With DFT-PBEsol, we obtain for La2RhGa4Ge2 (space group I4/mmm) a volume of 20.6 Å3/atom.